Relaxed structures from a DFT study of the reaction OH* + N2H4 → NHNH2* + H2O (surface group's replacement) on hydroxylated rutile SnO2(110), with 4.7 terminal OH and 4.7 bridging OH per nm²

They can include metastable forms and reference structures, such as a clean host or a free molecule. Learned potentials proposed many of the starting structures, and made any amorphous part.

A slab (H28N2O108Sn48), relaxed in r2SCAN+rVV10 with the first 90 atoms held:
186
Lattice="11.7086 0 0 4.0184 10.9974 0 0 0 30" pbc="T T F"
H 0.828 0.143 6.003
H 3.453 1.976 6.006
H 6.062 3.806 6
H 8.692 5.643 6.003
H 11.317 7.475 6.007
H 13.927 9.304 6.001
O 2.922 1.295 6.444
O 5.537 3.125 6.444
O 8.164 4.962 6.444
O 10.786 6.794 6.445
O 13.402 8.622 6.445
O 4.319 10.459 6.444
H 6.565 1.755 6.693
H 9.187 3.588 6.692
H 11.807 5.422 6.694
H 2.718 7.256 6.695
H 5.341 9.089 6.694
H 7.963 10.921 6.693
O 7.095 1.01 7.107
O 9.716 2.843 7.107
O 12.337 4.676 7.109
O 3.249 6.51 7.108
O 5.871 8.343 7.108
O 8.492 10.176 7.108
O 9.669 0.12 8.24
O 12.29 1.953 8.241
O 3.202 3.786 8.242
O 5.824 5.619 8.24
O 8.445 7.452 8.241
O 11.066 9.284 8.242
Sn 2.659 1.777 8.392
Sn 5.279 3.61 8.392
Sn 7.901 5.443 8.391
Sn 10.522 7.275 8.392
Sn 13.143 9.109 8.392
Sn 4.056 10.942 8.392
Sn 8.5 1.793 8.464
Sn 11.122 3.626 8.466
Sn 2.034 5.459 8.466
Sn 4.655 7.292 8.465
Sn 7.277 9.125 8.466
Sn 9.898 10.958 8.466
O 4.719 1.633 8.638
O 7.339 3.466 8.635
O 9.961 5.299 8.638
O 12.582 7.132 8.639
O 3.494 8.965 8.635
O 6.116 10.798 8.637
O 7.262 0.776 9.745
O 9.883 2.609 9.745
O 12.504 4.442 9.746
O 3.417 6.274 9.745
O 6.038 8.107 9.745
O 8.659 9.94 9.746
O 11.658 0.071 10.449
O 2.571 1.904 10.45
O 5.192 3.738 10.449
O 7.813 5.571 10.449
O 10.434 7.403 10.45
O 13.055 9.236 10.45
Sn 1.314 0.911 11.747
O 5.114 1.058 11.712
Sn 3.936 2.744 11.747
O 7.735 2.891 11.712
Sn 6.556 4.577 11.747
O 10.356 4.724 11.713
Sn 9.178 6.41 11.747
O 12.977 6.557 11.713
Sn 11.799 8.243 11.747
O 3.89 8.39 11.713
Sn 14.42 10.076 11.748
O 6.511 10.223 11.714
Sn 7.173 0.905 11.802
Sn 9.794 2.737 11.802
Sn 12.415 4.57 11.802
Sn 3.328 6.403 11.802
Sn 5.949 8.236 11.802
Sn 8.57 10.069 11.803
O 9.226 0.759 11.857
O 11.847 2.592 11.857
O 2.76 4.425 11.857
O 5.381 6.258 11.858
O 8.002 8.091 11.858
O 10.623 9.924 11.857
O 2.657 1.782 13.054
O 5.278 3.615 13.054
O 7.899 5.448 13.054
O 10.52 7.281 13.055
O 13.141 9.114 13.055
O 4.054 10.947 13.054
O 7.119 0.973 13.848
O 9.743 2.811 13.846
O 12.362 4.643 13.847
O 3.278 6.477 13.846
O 5.901 8.31 13.85
O 8.521 10.14 13.852
O 9.645 0.166 15.044
O 12.262 1.999 15.04
O 3.173 3.83 15.042
O 5.797 5.666 15.042
O 8.418 7.495 15.044
O 11.037 9.329 15.048
Sn 11.697 0.021 15.102
Sn 8.465 1.846 15.149
Sn 2.606 1.852 15.102
Sn 5.227 3.687 15.098
Sn 7.849 5.519 15.099
Sn 13.707 5.512 15.149
Sn 10.47 7.351 15.099
Sn 13.091 9.186 15.097
Sn 5.84 0.013 15.167
O 4.665 1.7 15.185
O 7.287 3.533 15.191
Sn 11.087 3.679 15.154
O 9.908 5.364 15.192
O 12.529 7.198 15.191
Sn 4.623 7.348 15.155
O 3.443 9.032 15.189
Sn 7.244 9.178 15.159
O 6.064 10.863 15.195
O 7.222 0.847 16.447
O 9.834 2.681 16.45
O 3.363 6.347 16.443
O 12.451 4.519 16.452
O 5.989 8.187 16.459
O 8.6 10.009 16.468
O 5.135 3.821 17.15
O 11.616 0.15 17.162
O 2.511 1.977 17.158
O 7.759 5.653 17.158
O 10.379 7.475 17.158
O 13.005 9.312 17.15
O 5.067 1.131 18.194
O 3.83 8.451 18.24
O 7.688 2.959 18.255
O 10.303 4.788 18.265
O 12.926 6.622 18.269
O 6.458 10.277 18.325
Sn 3.904 2.791 18.431
Sn 6.521 4.624 18.431
Sn 9.14 6.461 18.434
Sn 11.766 8.296 18.427
Sn 14.385 10.129 18.428
Sn 1.285 0.963 18.454
Sn 7.117 0.982 18.502
Sn 9.744 2.809 18.506
Sn 12.364 4.642 18.509
Sn 3.276 6.473 18.493
Sn 5.893 8.303 18.517
Sn 8.523 10.157 18.539
O 5.351 6.294 18.645
O 10.604 9.964 18.646
O 9.197 0.804 18.664
O 11.82 2.635 18.673
O 2.732 4.469 18.661
O 7.972 8.138 18.709
O 2.704 1.739 19.795
O 5.312 3.573 19.787
O 7.93 5.405 19.801
O 10.557 7.236 19.795
O 13.168 9.08 19.789
O 4.072 10.907 19.801
H 3.265 0.999 20.206
H 5.85 2.816 20.187
H 8.464 4.649 20.198
H 11.095 6.484 20.199
H 13.696 8.339 20.204
H 4.58 10.152 20.217
O 6.81 1.454 20.441
O 3.049 6.972 20.448
O 8.384 10.777 20.441
O 9.478 3.3 20.454
O 12.096 5.136 20.455
O 5.481 8.661 20.473
H 4.797 8.024 20.743
H 6.164 0.814 20.79
H 8.965 2.617 20.908
H 11.564 4.459 20.898
H 2.56 6.285 20.922
H 8.172 10.098 21.167
H 9.199 7.894 21.435
H 6.816 8.782 21.875
H 7.969 6.973 21.955
N 8.554 7.764 22.206
N 7.737 8.951 22.282
H 7.627 9.184 23.261

A slab (H28N2O108Sn48), relaxed in r2SCAN+rVV10 with the first 90 atoms held:
186
Lattice="11.7086 0 0 4.0184 10.9974 0 0 0 30" pbc="T T F"
H 0.828 0.143 6.003
H 3.453 1.976 6.006
H 6.062 3.806 6
H 8.692 5.643 6.003
H 11.317 7.475 6.007
H 13.927 9.304 6.001
O 2.922 1.295 6.444
O 5.537 3.125 6.444
O 8.164 4.962 6.444
O 10.786 6.794 6.445
O 13.402 8.622 6.445
O 4.319 10.459 6.444
H 6.565 1.755 6.693
H 9.187 3.588 6.692
H 11.807 5.422 6.694
H 2.718 7.256 6.695
H 5.341 9.089 6.694
H 7.963 10.921 6.693
O 7.095 1.01 7.107
O 9.716 2.843 7.107
O 12.337 4.676 7.109
O 3.249 6.51 7.108
O 5.871 8.343 7.108
O 8.492 10.176 7.108
O 9.669 0.12 8.24
O 12.29 1.953 8.241
O 3.202 3.786 8.242
O 5.824 5.619 8.24
O 8.445 7.452 8.241
O 11.066 9.284 8.242
Sn 2.659 1.777 8.392
Sn 5.279 3.61 8.392
Sn 7.901 5.443 8.391
Sn 10.522 7.275 8.392
Sn 13.143 9.109 8.392
Sn 4.056 10.942 8.392
Sn 8.5 1.793 8.464
Sn 11.122 3.626 8.466
Sn 2.034 5.459 8.466
Sn 4.655 7.292 8.465
Sn 7.277 9.125 8.466
Sn 9.898 10.958 8.466
O 4.719 1.633 8.638
O 7.339 3.466 8.635
O 9.961 5.299 8.638
O 12.582 7.132 8.639
O 3.494 8.965 8.635
O 6.116 10.798 8.637
O 7.262 0.776 9.745
O 9.883 2.609 9.745
O 12.504 4.442 9.746
O 3.417 6.274 9.745
O 6.038 8.107 9.745
O 8.659 9.94 9.746
O 11.658 0.071 10.449
O 2.571 1.904 10.45
O 5.192 3.738 10.449
O 7.813 5.571 10.449
O 10.434 7.403 10.45
O 13.055 9.236 10.45
Sn 1.314 0.911 11.747
O 5.114 1.058 11.712
Sn 3.936 2.744 11.747
O 7.735 2.891 11.712
Sn 6.556 4.577 11.747
O 10.356 4.724 11.713
Sn 9.178 6.41 11.747
O 12.977 6.557 11.713
Sn 11.799 8.243 11.747
O 3.89 8.39 11.713
Sn 14.42 10.076 11.748
O 6.511 10.223 11.714
Sn 7.173 0.905 11.802
Sn 9.794 2.737 11.802
Sn 12.415 4.57 11.802
Sn 3.328 6.403 11.802
Sn 5.949 8.236 11.802
Sn 8.57 10.069 11.803
O 9.226 0.759 11.857
O 11.847 2.592 11.857
O 2.76 4.425 11.857
O 5.381 6.258 11.858
O 8.002 8.091 11.858
O 10.623 9.924 11.857
O 2.657 1.782 13.054
O 5.278 3.615 13.054
O 7.899 5.448 13.054
O 10.52 7.281 13.055
O 13.141 9.114 13.055
O 4.054 10.947 13.054
O 7.123 0.978 13.847
O 9.741 2.809 13.848
O 12.365 4.643 13.847
O 3.279 6.476 13.849
O 8.518 10.138 13.848
O 5.9 8.307 13.851
O 9.641 0.166 15.043
O 12.26 1.997 15.044
O 3.175 3.833 15.043
O 5.797 5.662 15.045
O 8.416 7.496 15.047
O 11.042 9.33 15.045
Sn 5.845 0.013 15.149
Sn 11.694 0.019 15.102
Sn 2.606 1.853 15.099
Sn 5.228 3.685 15.099
Sn 11.085 3.678 15.149
Sn 7.849 5.519 15.099
Sn 10.47 7.353 15.099
Sn 13.093 9.185 15.102
O 4.666 1.7 15.191
Sn 8.466 1.846 15.156
O 7.287 3.532 15.192
O 9.908 5.365 15.191
Sn 13.709 5.514 15.155
O 12.531 7.199 15.19
Sn 4.622 7.345 15.156
O 3.442 9.03 15.196
Sn 7.239 9.178 15.164
O 6.062 10.864 15.186
O 12.449 4.515 16.445
O 8.619 10.014 16.447
O 7.212 0.849 16.452
O 9.831 2.686 16.454
O 3.366 6.354 16.456
O 5.98 8.177 16.461
O 11.598 0.146 17.16
O 2.514 1.989 17.151
O 5.14 3.815 17.156
O 7.762 5.641 17.156
O 10.386 7.475 17.153
O 13.01 9.314 17.163
O 12.918 6.619 18.247
O 6.464 10.298 18.194
O 5.067 1.127 18.263
O 7.682 2.954 18.267
O 10.305 4.787 18.277
O 3.837 8.447 18.309
Sn 1.284 0.957 18.432
Sn 3.899 2.793 18.432
Sn 6.521 4.629 18.43
Sn 9.143 6.462 18.433
Sn 11.763 8.295 18.43
Sn 7.122 0.977 18.509
Sn 9.744 2.808 18.512
Sn 12.365 4.64 18.496
Sn 3.273 6.474 18.514
Sn 5.903 8.323 18.526
Sn 8.515 10.146 18.502
Sn 14.39 10.125 18.451
O 2.73 4.462 18.642
O 7.987 8.132 18.633
O 9.199 0.8 18.673
O 11.82 2.634 18.666
O 5.35 6.302 18.692
O 10.595 9.969 18.668
O 2.691 1.74 19.788
O 5.304 3.588 19.8
O 7.925 5.409 19.8
O 10.548 7.245 19.794
O 13.165 9.067 19.802
O 4.1 10.897 19.798
H 3.227 0.983 20.189
H 5.833 2.838 20.209
H 8.46 4.656 20.198
H 11.078 6.503 20.205
H 13.68 8.315 20.214
H 4.639 10.155 20.219
O 5.76 8.889 20.44
O 8.197 10.607 20.442
O 6.862 1.469 20.459
O 9.467 3.292 20.46
O 12.139 5.138 20.451
O 2.902 6.826 20.478
H 13.93 6.186 20.75
H 7.546 9.964 20.778
H 6.352 0.784 20.913
H 8.924 2.613 20.887
H 11.658 4.447 20.926
H 5.698 8.081 21.053
H 5.072 6.045 21.365
N 5.529 6.716 21.977
H 6.32 6.222 22.38
H 3.699 7.096 22.588
N 4.582 6.947 23.072
H 4.824 7.866 23.436

A slab (H28N2O108Sn48), relaxed in r2SCAN+rVV10 with the first 90 atoms held:
186
Lattice="11.7086 0 0 4.0184 10.9974 0 0 0 30" pbc="T T F"
H 0.828 0.143 6.003
H 3.453 1.976 6.006
H 6.062 3.806 6
H 8.692 5.643 6.003
H 11.317 7.475 6.007
H 13.927 9.304 6.001
O 2.922 1.295 6.444
O 5.537 3.125 6.444
O 8.164 4.962 6.444
O 10.786 6.794 6.445
O 13.402 8.622 6.445
O 4.319 10.459 6.444
H 6.565 1.755 6.693
H 9.187 3.588 6.692
H 11.807 5.422 6.694
H 2.718 7.256 6.695
H 5.341 9.089 6.694
H 7.963 10.921 6.693
O 7.095 1.01 7.107
O 9.716 2.843 7.107
O 12.337 4.676 7.109
O 3.249 6.51 7.108
O 5.871 8.343 7.108
O 8.492 10.176 7.108
O 9.669 0.12 8.24
O 12.29 1.953 8.241
O 3.202 3.786 8.242
O 5.824 5.619 8.24
O 8.445 7.452 8.241
O 11.066 9.284 8.242
Sn 2.659 1.777 8.392
Sn 5.279 3.61 8.392
Sn 7.901 5.443 8.391
Sn 10.522 7.275 8.392
Sn 13.143 9.109 8.392
Sn 4.056 10.942 8.392
Sn 8.5 1.793 8.464
Sn 11.122 3.626 8.466
Sn 2.034 5.459 8.466
Sn 4.655 7.292 8.465
Sn 7.277 9.125 8.466
Sn 9.898 10.958 8.466
O 4.719 1.633 8.638
O 7.339 3.466 8.635
O 9.961 5.299 8.638
O 12.582 7.132 8.639
O 3.494 8.965 8.635
O 6.116 10.798 8.637
O 7.262 0.776 9.745
O 9.883 2.609 9.745
O 12.504 4.442 9.746
O 3.417 6.274 9.745
O 6.038 8.107 9.745
O 8.659 9.94 9.746
O 11.658 0.071 10.449
O 2.571 1.904 10.45
O 5.192 3.738 10.449
O 7.813 5.571 10.449
O 10.434 7.403 10.45
O 13.055 9.236 10.45
Sn 1.314 0.911 11.747
O 5.114 1.058 11.712
Sn 3.936 2.744 11.747
O 7.735 2.891 11.712
Sn 6.556 4.577 11.747
O 10.356 4.724 11.713
Sn 9.178 6.41 11.747
O 12.977 6.557 11.713
Sn 11.799 8.243 11.747
O 3.89 8.39 11.713
Sn 14.42 10.076 11.748
O 6.511 10.223 11.714
Sn 7.173 0.905 11.802
Sn 9.794 2.737 11.802
Sn 12.415 4.57 11.802
Sn 3.328 6.403 11.802
Sn 5.949 8.236 11.802
Sn 8.57 10.069 11.803
O 9.226 0.759 11.857
O 11.847 2.592 11.857
O 2.76 4.425 11.857
O 5.381 6.258 11.858
O 8.002 8.091 11.858
O 10.623 9.924 11.857
O 2.657 1.782 13.054
O 5.278 3.615 13.054
O 7.899 5.448 13.054
O 10.52 7.281 13.055
O 13.141 9.114 13.055
O 4.054 10.947 13.054
O 7.121 0.974 13.848
O 9.744 2.81 13.847
O 12.363 4.642 13.847
O 3.278 6.477 13.846
O 5.9 8.31 13.849
O 8.521 10.141 13.851
O 9.645 0.166 15.045
O 12.262 1.998 15.041
O 3.173 3.83 15.043
O 5.798 5.666 15.045
O 8.417 7.496 15.041
O 11.036 9.328 15.05
Sn 11.697 0.02 15.102
Sn 2.607 1.852 15.101
Sn 5.227 3.687 15.097
Sn 7.851 5.52 15.103
Sn 13.706 5.512 15.148
Sn 10.468 7.35 15.102
Sn 13.091 9.186 15.096
Sn 5.841 0.013 15.164
O 4.665 1.7 15.185
Sn 8.466 1.847 15.151
O 7.287 3.533 15.193
Sn 11.087 3.678 15.154
O 9.909 5.363 15.188
O 12.528 7.198 15.193
Sn 4.623 7.348 15.155
O 3.443 9.031 15.188
Sn 7.244 9.177 15.158
O 6.064 10.863 15.195
O 7.221 0.847 16.446
O 3.364 6.346 16.442
O 9.834 2.684 16.453
O 12.451 4.519 16.452
O 5.987 8.189 16.459
O 8.599 10.012 16.463
O 5.135 3.819 17.148
O 13.008 9.312 17.149
O 11.616 0.148 17.161
O 2.512 1.975 17.158
O 7.767 5.655 17.161
O 10.374 7.469 17.161
O 5.067 1.129 18.201
O 3.83 8.45 18.244
O 7.688 2.954 18.258
O 10.303 4.791 18.282
O 12.931 6.618 18.268
O 6.459 10.278 18.326
Sn 3.905 2.79 18.429
Sn 6.523 4.623 18.424
Sn 11.768 8.292 18.418
Sn 14.386 10.128 18.428
Sn 1.284 0.962 18.452
Sn 7.12 0.978 18.5
Sn 9.743 2.812 18.51
Sn 12.366 4.641 18.508
Sn 3.279 6.471 18.49
Sn 9.138 6.467 18.464
Sn 5.894 8.303 18.52
Sn 8.525 10.153 18.53
O 5.351 6.294 18.64
O 10.606 9.962 18.639
O 9.198 0.802 18.664
O 11.822 2.634 18.671
O 2.734 4.466 18.661
O 7.97 8.142 18.698
O 2.703 1.738 19.797
O 5.311 3.572 19.785
O 7.913 5.399 19.791
O 10.578 7.244 19.795
O 13.169 9.077 19.788
O 4.073 10.906 19.802
H 3.257 0.996 20.206
H 5.847 2.818 20.185
H 8.44 4.663 20.219
H 11.107 6.487 20.193
H 13.698 8.333 20.197
H 4.583 10.148 20.214
O 6.807 1.435 20.444
O 3.045 6.961 20.449
O 8.386 10.756 20.441
O 9.485 3.275 20.465
O 12.106 5.119 20.463
O 5.479 8.667 20.477
H 4.798 8.025 20.743
H 6.145 0.8 20.773
H 8.964 2.586 20.899
H 11.558 4.441 20.884
H 2.55 6.268 20.908
H 8.175 10.039 21.117
H 6.882 8.582 21.872
H 9.599 8.034 22.068
N 8.651 7.704 22.195
N 7.787 8.844 22.258
H 8.614 7.167 23.055
H 7.667 9.193 23.204

A slab (H28N2O108Sn48), relaxed in r2SCAN+rVV10 with the first 90 atoms held:
186
Lattice="11.7086 0 0 4.0184 10.9974 0 0 0 30" pbc="T T F"
H 0.828 0.143 6.003
H 3.453 1.976 6.006
H 6.062 3.806 6
H 8.692 5.643 6.003
H 11.317 7.475 6.007
H 13.927 9.304 6.001
O 2.922 1.295 6.444
O 5.537 3.125 6.444
O 8.164 4.962 6.444
O 10.786 6.794 6.445
O 13.402 8.622 6.445
O 4.319 10.459 6.444
H 6.565 1.755 6.693
H 9.187 3.588 6.692
H 11.807 5.422 6.694
H 2.718 7.256 6.695
H 5.341 9.089 6.694
H 7.963 10.921 6.693
O 7.095 1.01 7.107
O 9.716 2.843 7.107
O 12.337 4.676 7.109
O 3.249 6.51 7.108
O 5.871 8.343 7.108
O 8.492 10.176 7.108
O 9.669 0.12 8.24
O 12.29 1.953 8.241
O 3.202 3.786 8.242
O 5.824 5.618 8.24
O 8.445 7.452 8.241
O 11.066 9.284 8.242
Sn 2.659 1.777 8.392
Sn 5.279 3.61 8.392
Sn 7.901 5.443 8.391
Sn 10.522 7.275 8.392
Sn 13.143 9.109 8.392
Sn 4.056 10.942 8.392
Sn 8.5 1.793 8.464
Sn 11.122 3.626 8.466
Sn 2.034 5.459 8.466
Sn 4.655 7.292 8.465
Sn 7.277 9.125 8.466
Sn 9.898 10.958 8.466
O 4.719 1.633 8.638
O 7.339 3.466 8.635
O 9.961 5.299 8.638
O 12.582 7.132 8.638
O 3.494 8.965 8.635
O 6.116 10.798 8.637
O 7.262 0.776 9.745
O 9.883 2.609 9.745
O 12.504 4.442 9.746
O 3.417 6.274 9.746
O 6.038 8.107 9.745
O 8.659 9.94 9.746
O 11.658 0.071 10.449
O 2.571 1.904 10.45
O 5.192 3.738 10.449
O 7.813 5.57 10.449
O 10.434 7.403 10.45
O 13.056 9.236 10.45
Sn 1.314 0.911 11.747
O 5.114 1.058 11.712
Sn 3.936 2.744 11.747
O 7.735 2.891 11.712
Sn 6.556 4.577 11.747
O 10.356 4.724 11.713
Sn 9.178 6.41 11.747
O 12.977 6.557 11.713
Sn 11.799 8.243 11.747
O 3.89 8.39 11.713
Sn 14.42 10.076 11.748
O 6.511 10.223 11.714
Sn 7.173 0.904 11.802
Sn 9.794 2.737 11.802
Sn 12.415 4.57 11.802
Sn 3.328 6.403 11.802
Sn 5.949 8.236 11.802
Sn 8.57 10.069 11.802
O 9.226 0.759 11.857
O 11.847 2.592 11.857
O 2.76 4.425 11.858
O 5.381 6.258 11.858
O 8.002 8.091 11.858
O 10.623 9.924 11.857
O 2.657 1.782 13.054
O 5.278 3.615 13.054
O 7.899 5.448 13.054
O 10.52 7.28 13.054
O 13.141 9.114 13.054
O 4.054 10.947 13.054
O 7.12 0.972 13.848
O 9.743 2.811 13.846
O 12.363 4.643 13.846
O 3.278 6.477 13.846
O 5.901 8.309 13.849
O 8.522 10.14 13.851
O 9.646 0.165 15.043
O 12.263 1.998 15.039
O 3.173 3.83 15.042
O 5.797 5.666 15.042
O 8.418 7.495 15.044
O 11.037 9.328 15.047
Sn 11.697 0.021 15.102
Sn 8.466 1.845 15.149
Sn 2.607 1.852 15.101
Sn 5.227 3.686 15.098
Sn 7.849 5.518 15.099
Sn 13.707 5.511 15.148
Sn 10.47 7.351 15.099
Sn 13.092 9.186 15.097
Sn 5.841 0.012 15.167
O 4.665 1.699 15.185
O 7.288 3.532 15.19
Sn 11.087 3.678 15.154
O 9.908 5.364 15.191
O 12.529 7.197 15.19
Sn 4.623 7.347 15.155
O 3.443 9.031 15.188
Sn 7.245 9.177 15.158
O 6.064 10.863 15.194
O 7.222 0.846 16.447
O 9.834 2.681 16.449
O 3.364 6.346 16.443
O 12.452 4.518 16.451
O 5.99 8.186 16.458
O 8.6 10.008 16.467
O 5.135 3.821 17.149
O 13.006 9.311 17.15
O 11.617 0.149 17.161
O 2.511 1.976 17.158
O 7.759 5.652 17.157
O 10.379 7.474 17.157
O 5.068 1.131 18.193
O 3.83 8.45 18.239
O 7.689 2.958 18.254
O 10.304 4.787 18.265
O 12.927 6.62 18.269
O 6.459 10.276 18.322
Sn 3.905 2.79 18.43
Sn 6.521 4.623 18.431
Sn 9.141 6.46 18.434
Sn 11.767 8.295 18.427
Sn 14.386 10.128 18.427
Sn 1.286 0.961 18.454
Sn 7.118 0.981 18.501
Sn 9.744 2.808 18.505
Sn 12.365 4.641 18.508
Sn 3.277 6.472 18.492
Sn 5.894 8.303 18.517
Sn 8.524 10.156 18.538
O 5.352 6.293 18.644
O 10.605 9.963 18.643
O 9.198 0.803 18.662
O 11.821 2.634 18.671
O 2.733 4.468 18.661
O 7.973 8.136 18.709
O 2.705 1.738 19.794
O 5.313 3.572 19.786
O 7.931 5.404 19.8
O 10.558 7.235 19.795
O 13.169 9.079 19.788
O 4.073 10.906 19.8
H 3.265 0.997 20.206
H 5.85 2.815 20.187
H 8.464 4.647 20.196
H 11.097 6.482 20.197
H 13.697 8.338 20.203
H 4.582 10.151 20.216
O 6.811 1.453 20.44
O 3.049 6.972 20.448
O 8.385 10.774 20.44
O 9.478 3.299 20.454
O 12.097 5.135 20.455
O 5.482 8.662 20.473
H 4.797 8.025 20.742
H 6.165 0.812 20.79
H 8.965 2.614 20.906
H 11.565 4.458 20.897
H 2.559 6.287 20.922
H 8.18 10.084 21.16
H 9.23 7.865 21.461
H 6.85 8.731 21.856
H 8.054 6.945 22.101
N 8.615 7.776 22.263
N 7.759 8.936 22.273
H 7.626 9.21 23.238

A slab (H26N2O107Sn48), relaxed in r2SCAN+rVV10 with the first 90 atoms held:
183
Lattice="11.7086 0 0 4.0184 10.9974 0 0 0 30" pbc="T T F"
H 0.828 0.143 6.003
H 3.453 1.976 6.006
H 6.062 3.806 6
H 8.692 5.643 6.003
H 11.317 7.475 6.007
H 13.927 9.304 6.001
O 2.922 1.295 6.444
O 5.537 3.125 6.444
O 8.164 4.962 6.444
O 10.786 6.794 6.445
O 13.402 8.622 6.445
O 4.319 10.459 6.444
H 6.565 1.755 6.693
H 9.187 3.588 6.692
H 11.807 5.422 6.694
H 2.718 7.256 6.695
H 5.341 9.089 6.694
H 7.963 10.921 6.693
O 7.095 1.01 7.107
O 9.716 2.843 7.107
O 12.337 4.676 7.109
O 3.249 6.51 7.108
O 5.871 8.343 7.108
O 8.492 10.176 7.108
O 9.669 0.12 8.24
O 12.29 1.953 8.241
O 3.202 3.786 8.242
O 5.824 5.619 8.24
O 8.445 7.452 8.241
O 11.066 9.284 8.242
Sn 2.659 1.777 8.392
Sn 5.279 3.61 8.392
Sn 7.901 5.443 8.391
Sn 10.522 7.275 8.392
Sn 13.143 9.109 8.392
Sn 4.056 10.942 8.392
Sn 8.5 1.793 8.464
Sn 11.122 3.626 8.466
Sn 2.034 5.459 8.466
Sn 4.655 7.292 8.465
Sn 7.277 9.125 8.466
Sn 9.898 10.958 8.466
O 4.719 1.633 8.638
O 7.339 3.466 8.635
O 9.961 5.299 8.638
O 12.582 7.132 8.639
O 3.494 8.965 8.635
O 6.116 10.798 8.637
O 7.262 0.776 9.745
O 9.883 2.609 9.745
O 12.504 4.442 9.746
O 3.417 6.274 9.745
O 6.038 8.107 9.745
O 8.659 9.94 9.746
O 11.658 0.071 10.449
O 2.571 1.904 10.45
O 5.192 3.738 10.449
O 7.813 5.571 10.449
O 10.434 7.403 10.45
O 13.055 9.236 10.45
Sn 1.314 0.911 11.747
O 5.114 1.058 11.712
Sn 3.936 2.744 11.747
O 7.735 2.891 11.712
Sn 6.556 4.577 11.747
O 10.356 4.724 11.713
Sn 9.178 6.41 11.747
O 12.977 6.557 11.713
Sn 11.799 8.243 11.747
O 3.89 8.39 11.713
Sn 14.42 10.076 11.748
O 6.511 10.223 11.714
Sn 7.173 0.905 11.802
Sn 9.794 2.737 11.802
Sn 12.415 4.57 11.802
Sn 3.328 6.403 11.802
Sn 5.949 8.236 11.802
Sn 8.57 10.069 11.803
O 9.226 0.759 11.857
O 11.847 2.592 11.857
O 2.76 4.425 11.857
O 5.381 6.258 11.858
O 8.002 8.091 11.858
O 10.623 9.924 11.857
O 2.657 1.782 13.054
O 5.278 3.615 13.054
O 7.899 5.448 13.054
O 10.52 7.281 13.055
O 13.141 9.114 13.055
O 4.054 10.947 13.054
O 7.123 0.976 13.845
O 9.744 2.809 13.847
O 12.367 4.643 13.848
O 3.283 6.472 13.85
O 8.52 10.133 13.848
O 5.902 8.304 13.852
O 9.642 0.164 15.044
O 12.262 1.998 15.043
Sn 5.843 0.012 15.149
Sn 11.696 0.019 15.101
Sn 2.605 1.852 15.104
Sn 5.228 3.682 15.098
O 3.174 3.832 15.052
Sn 7.85 5.516 15.098
O 5.796 5.661 15.051
Sn 10.473 7.351 15.096
O 8.417 7.495 15.054
Sn 13.096 9.184 15.101
O 11.042 9.33 15.052
O 4.663 1.697 15.185
Sn 8.466 1.845 15.153
O 7.287 3.529 15.186
Sn 11.088 3.679 15.152
O 9.909 5.364 15.187
Sn 13.71 5.515 15.155
O 12.532 7.199 15.184
Sn 4.624 7.344 15.158
O 3.445 9.029 15.192
Sn 7.239 9.176 15.164
O 6.064 10.862 15.185
O 7.206 0.853 16.447
O 12.451 4.523 16.45
O 8.606 10.022 16.45
O 9.831 2.686 16.452
O 3.357 6.371 16.461
O 5.975 8.187 16.468
O 10.404 7.463 17.148
O 11.611 0.135 17.15
O 2.511 1.968 17.163
O 5.138 3.795 17.152
O 7.767 5.629 17.152
O 13.029 9.297 17.162
O 5.063 1.119 18.263
O 7.685 2.953 18.269
O 10.308 4.782 18.273
O 12.933 6.62 18.275
O 6.454 10.28 18.272
Sn 3.896 2.785 18.435
Sn 6.52 4.615 18.425
Sn 9.154 6.451 18.42
Sn 11.767 8.294 18.43
O 3.86 8.457 18.394
Sn 14.389 10.14 18.446
Sn 1.271 0.948 18.455
Sn 7.118 0.978 18.502
Sn 9.748 2.803 18.51
Sn 12.369 4.641 18.504
Sn 3.283 6.468 18.52
Sn 5.923 8.299 18.535
Sn 8.523 10.14 18.506
O 9.183 0.804 18.645
O 5.348 6.274 18.64
O 8.011 8.124 18.606
O 11.824 2.642 18.654
O 2.734 4.462 18.659
O 10.602 9.966 18.65
O 2.694 1.731 19.803
O 5.306 3.569 19.793
O 7.921 5.42 19.793
O 10.553 7.239 19.789
O 13.155 9.08 19.805
O 4.029 10.967 19.782
H 3.23 0.976 20.197
H 5.834 2.82 20.203
H 8.45 4.674 20.205
H 11.085 6.496 20.201
H 13.665 8.321 20.204
O 6.857 1.448 20.458
O 9.478 3.285 20.459
O 12.119 5.121 20.46
O 2.966 6.89 20.487
H 4.401 10.189 20.452
O 8.238 10.58 20.455
N 6.059 8.539 20.628
H 7.625 9.889 20.783
H 6.326 0.764 20.89
H 8.935 2.607 20.886
H 11.59 4.439 20.898
H 2.381 6.217 20.866
H 6.267 7.622 21.026
N 4.845 9.037 21.239
H 4.126 8.307 21.27
H 5.061 9.324 22.189
